triclinic CaNiO3 [P-1] / r2SCAN+U / V/N: 11.1 A^3/atom
orthorhombic EuIrAl2 [Cmcm] / DFT (r2SCAN) / V/N: 20.7 A^3/atom